First-principles data

DFT-r2SCAN predicts that tetragonal CaCd<sub>2</sub>SbBr<sub>3</sub> (space group No. 123) has a calculated density of 4.892 g/cm3, an avg. NN distance r<sub>NN</sub> of 2.892 angstrom, a unit-cell parameter a of 5.784 angstrom, a lattice constant c of 6.355 angstrom, a mean Ca–neighbor distance (6 nearest neighbors) of 2.987 angstrom and a mean Cd–neighbor distance (6 nearest neighbors) of 2.987 angstrom. DFT-HSE06 predicts that the (11-20) surface of Mg4Pd3Au (space group R-3m) (11.2 Å film) (remark: doubtful: it includes the strain energy of another functional's geometry) has a surface energy of 1.0 J/m2.